Computed values

Formula & Symmetry & System & Method & Remark & Result \\
\hline
breakdown of RuCl2(CO)3* into RuCl2(CO)2* and CO* on an Ru(0001) surface carrying a preadsorbed B layer of 23.6 atoms per nm² & - & 1.02 nm² surface supercell & harmonic transition-state theory on r2SCAN+rVV10//rev-vdW-DF2 & the same calculation in rev-vdW-DF2 missed its lab check on clean surfaces' barriers; the surface itself rearranges; the layer has a lower arrangement that the search missed; the barrier may be too high, as the path starts above the reactants' lowest state; the saddle has no imaginary mode on a rigid slab; the search may have missed a lower arrangement of the layer; a lower path, on which other bonds change too, may exist; may be too fast, as any rise to the separated fragments isn't counted & log₁₀ of the forward rate constant kf (s⁻¹) at 200 °C 6.6; log₁₀ of the forward rate constant kf (s⁻¹) at 300 °C 7.6; log₁₀ of the forward rate constant kf (s⁻¹) at 400 °C 8.3 \\
ordered Hf0.5Zr0.5O2 & Pc, #7 & Au_{Hf} center, polar orthorhombic phase, Hf and Zr in alternate (001) planes, charge -2, spin 1/2, about C1 symmetry, nucleus: Hf with 7 O at 2.05 to 2.26 Å, 3.68 Å from the atom with the most spin & r2SCAN on HSE06 geometries & hardly checked against measurements for such a metal; the isotropic part lacks core polarization & isotropic hyperfine coupling constant of ¹⁷⁷Hf 1.48 MHz; ¹⁷⁷Hf anisotropic hyperfine parameter b (A∥ = a + 2b) 0.56 MHz \\
a shorted capacitor of polar (Pca21) Hf0.5Zr0.5O2 (001) between RuAl(110) electrodes & - & 8 cation planes thick, ordered alloy, CsCl-type RuAl strained to fit the film, abrupt single-domain model, polarization counted from cubic fluorite, with 1/2 N added for each outermost cation at its top interface & LDA on r2SCAN+rVV10 geometries & not checked against measurements & interface-averaged electron Schottky barrier in the up-polarized state minus that in the down-polarized state -0.20 eV; energy asymmetry between the polar states, E(Pup) − E(P_down) -0.33 J m-2 \\
aqueous HF plus H3O⁺ etching step breaking the Si-O bond of SiH(CH3)2-OSiH3 (silylated oxide or low-k film cluster model) & - & microsolvated by 3 additional H2O, c(preassociated etchant) = 1 mol/L, direct path without an adduct & LC-ωPBE-D3(BJ)/SMD//B3LYP-D4 & this method missed its lab check; the change with temperature is unreliable & log10 of the Eyring rate constant per bond (s⁻¹) at 80 °C and 1 M preassociated etchant 0.9 \\
polar orthorhombic (Pca21) Hf0.5Zr0.5O2 with Er on 6.25% of the cation sites and compensating vacancies on 1.56% of the O sites & - & ε = 0% (biaxial), (111) film, Hf15Zr15Er2O63 SQS supercell, uniform P reversal, oxygen moving across the cation planes via a Pbcm structure & DFT-LDA & not checked against measurements & activation barrier for ferroelectric switching 150.3 meV per formula unit; energy of the switched state relative to the initial state, with the dopant sites unchanged 2.9 meV per formula unit; ½ΔP on switching, c-axis component 66.3 μC cm⁻² \\
pristine Re(0001) & - & ordered monolayer of the carboxylic acid C11H5F17O2 (R-COOH → RCOO* + ½ H2, R = 1H,1H,2H,2H-perfluorodecyl) & optB88-vdW on rev-vdW-DF2 geometries & not checked against measurements; a small difference, which magnifies errors & ΔE_rxn per additional molecule for a coverage change from 2.54 to 3.05 nm⁻² (exothermic if negative) -3.1 eV; ΔE_rxn per additional molecule for a coverage change from 3.05 to 3.81 nm⁻² (exothermic if negative) -2.7 eV \\
reaction CH2CH2I* + O* → CH2ICH* + OH* on the W(110) surface & - & - & r2SCAN+rVV10//rev-vdW-DF2 & not checked against measurements & reaction energy for separately adsorbed reactants and products 1.15 eV \\
Mg at the Σ5 (310)[001] symmetric tilt grain boundary in fcc Rh & - & substituting on the most open Rh site, one solute atom per 0.91 nm² & r2SCAN meta-GGA & this method missed its lab check & ΔE_seg (bulk Rh substitutional reference, negative = exothermic segregation) -0.48 eV \\
•In≡P2O dangling bond with an added Cl, near the Al2O3/InP(001) interface with In termination & - & 0.4 Å into InP from interface 1 (cation-terminated top (001) face of InP, in contact with Al2O3) & r2SCAN meta-GGA & one site in one model; shallow levels aren't counted; a lower structure may be missing; the passivant also bonds to other atoms & thermodynamically stable charge state for all Fermi levels in the InP gap 0.00 e \\
Al3Cu2 & P-3m1, #164 & freestanding 1.23-nm-thick (11-20)-oriented thin film, decomposed using atomic-sphere projections, conduction along [0001] at 300 K, film of 6 atomic planes & r2SCAN meta-GGA & - & layer-resolved ballistic conductance fraction (layer 1 from the top, mixed Al–Cu plane) 16.0 %; layer-resolved ballistic conductance fraction (layer 2 from the top, mixed Al–Cu plane) 15.5 %; layer-resolved ballistic conductance fraction (layer 3 from the top, mixed Al–Cu plane) 18.5 % \\
a free-standing (101) film of 5 cation layers cut from non-polar orthorhombic (Pbcn) ZrO2 & - & indexed on a 5.0 × 5.6 × 5.2 Å cell, bare & r2SCAN+rVV10 & not checked against measurements; the Pbcn crystal isn't quite a minimum; it may have no barrier to the lower form; only metastable & effective CN in cation plane 1, counted from the surface of higher vacuum energy 4.7 \\
rocksalt SrO with 4 Sr replaced by Mg in a supercell of 16 formula units & - & one SQS supercell relaxed to zero stress, P1 symmetry, pseudocubic a ≤ b ≤ c & r2SCAN+rVV10 & this method missed its lab check & soft-mode frequency along the a axis 67 1/cm; soft-mode frequency along the b axis 211 1/cm; soft phonon frequency for polarization along c 241 1/cm; soft-mode share of the a-axis lattice permittivity 0.17; b-axis soft-mode contribution normalized to the b-axis ionic dielectric constant 0.10; c-axis soft-mode contribution normalized to the c-axis ionic dielectric constant 0.22 \\
Nb-for-Ti substitution in amorphous Ru50Ti50 & - & mean value over the sites sampled & r2SCAN meta-GGA & this method missed its lab check; a learned potential made the glass; only 1 site gave a value; sites were chosen for an easy hop of the host's atom & vacancy-assisted diffusion activation energy measured from the Ti self-diffusion value (difference of migration barriers, less the binding to the vacancy) 0.17 eV \\
interstitial O near the Si(110)/SiO2 interface & - & distance to interface 1 = 4.8 Å, in a-SiO2, CN(Si) = 2 at q = 0, CN(Si) = 2 at q = -2 & HSE06 hybrid DFT & one site in one model; the defect moves or rebonds away from this site; its depth differs with its charge; this method missed its lab check & isotropic O-17 hyperfine coupling constant of the atom with the largest spin density, charge state -1 -18.0 MHz \\
the aqueous cleavage of the Si-O bond of Si(OH)F2-OSiH3 (a cluster model of SiO2) by OH⁻ & - & 4 further explicit waters, etchant at 1 mol/L, associative path & ωB97M-V/C-PCM//B3LYP-D4 & this method missed its lab check & free energy of activation ΔG_act (25 °C, max. rise from reactants or any prior minimum) 57.3 kJ mol⁻¹; log₁₀(k_TST/s⁻¹) per bond (25 °C, [etchant] = 1 M) 2.8 \\
clean InAs(001)-β2(2×4) & - & reaction Si2H6(g) → SiH3* + SiH3* (dissociative adsorption) at the two atoms of one dimer (bare As and bare As), upper dimer, 2.96 nm² supercell & transition-state theory on RPBE//r2SCAN+rVV10 & r2SCAN+rVV10 missed its lab check on barriers & log10 r (r in s⁻¹ per free site), from the gas phase at 1 Torr and 400 °C -11.5; log10 r (r in s⁻¹ per free site), from the gas phase at 1 Torr and 550 °C -8.9; log10 r (r in s⁻¹ per free site), from the gas phase at 1 Torr and 700 °C -7.1 \\
amorphous InGaO_x (In/Ga = 2/1) & - & O atom (of a hydroxyl; neighbours In at 2.15 Å (which has 6 O), In at 2.16 Å (6 O); H at 0.969 Å; 0.97 Å from the defect) at interstitial H (charge +1; as a hydroxyl; nearest metals In at 2.5 Å, In at 2.6 Å, In at 2.8 Å, Ga at 2.9 Å and In at 3.0 Å) & LAK on r2SCAN geometries & such values missed their lab check; a learned potential made the glass; includes a lasting rearrangement of the glass & nuclear quadrupole coupling constant C_Q of ¹⁷O -7.12 MHz; electric field gradient asymmetry parameter 0.43 \\
aqueous oxidation of the Si-H bond of an edge SiH-H group on an H-capped ten-atom silicon cage modelling the Si(100) face, by H2O2 with NH3 & - & 3 additional explicit water molecules, 1 M preassociated etchant, stepwise oxidation & B3LYP-D4/C-PCM & this method missed its lab check & Gibbs free energy increase at 25 °C between the two points that define the ωB97M-V barrier 108.6 kJ mol⁻¹ \\
polar orthorhombic HfO2 (space group Pca2_1) with 6.25% of the cations replaced by Al and 3.12% of the anions replaced by H & - & zero pressure, single Hf30Al2O62H2 SQS realization, uniform (no nucleation or domain walls) switching through the tetragonal phase & r2SCAN+rVV10 & this method missed its lab check; the tetragonal structure is distorted; real films switch at far lower fields & forward-switching intrinsic Ec, from the steepest gradient of the energy–polarization path 16.6 MV/cm; backward-switching intrinsic Ec, from the steepest gradient of the energy–polarization path 11.2 MV/cm \\
ZrB2 & P6/mmm, #191 & diffusion of interstitial gold & r2SCAN meta-GGA & - & local magnetic moment on Au in the most stable configuration 0 μB; relaxation volume in the lowest-energy state 30.4 Å3; shortest Au–B interatomic distance in the most stable configuration 2.09 Å; shortest Au–Zr interatomic distance in the most stable configuration 2.68 Å \\
polar orthorhombic (Pca21) Hf0.5Zr0.5O2 with Ba on 3.12% of the cation sites and compensating vacancies on 1.56% of the O sites & - & film constrained in plane to the (111) net of the polar phase, biaxially strained by 0%, own lowest-energy orientation, alloy modeled by one Zr16Hf15BaO63 SQS & HSE06 on r2SCAN+rVV10 geometries & not checked against measurements & highest occupied energy level vs. that of the ferroelectric Pca2_1 film, aligned on the anions 0.00 eV; conduction band minimum relative to that of the polar Pca21 film (aligned at the anions) 0.00 eV \\
(2×2) phase of fcc-site O on Ir(111) at 1/4 ML coverage & - & surface O atom (bonded to Ir, and to Si of the adsorbate; 0.8 Å above the adsorbate-free surface's top heavy atom) beside reacted SiBr4 (split into Br2Si (on Ir and O) and 2 × Br (on Ir)), areal coverage of 0.98 per square nanometer & RPBE ΔSCF on r2SCAN+rVV10 geometries & its lab check passed, but had no case like this; other products may be lower & EB(O 1s) (EF = 0, calibrated to one experimental line) 529.25 eV \\
bare GaN(10-10) & - & recoil ejection of N from the surface, kick along the outward normal to the N atom, which has 4 N-Ga bonds to the surface and lies 0.91 Å below the highest atom, 0.99 nm² cell at 0 K & r2SCAN meta-GGA & - & mean nitrogen-gallium bond length to the surface before the kick 1.94 Å; pre-recoil Bader charge QB of the N that receives the kick -1.57 e; average Bader charge on the bonded Ga neighbours prior to recoil 1.55 e \\
V_O+F near the a-Al2O3/SnO(001) interface & - & d_int = 1.1 Å (in a-Al2O3, from interface #1) & HSE06+D3(BJ) & one site in one model; not checked against measurements & F dissociation energy to an interstitial site 5.2 Å into a-Al2O3, EF at the SnO VBM (positive if bound) 3.31 eV; F binding energy, EF at the center of the SnO band gap, reference interstitial F 5.2 Å into amorphous Al2O3, positive when bound 3.07 eV; energy gained by binding F, relative to interstitial F 5.2 Å into a-Al2O3, for EF at the SnO conduction-band edge 2.82 eV \\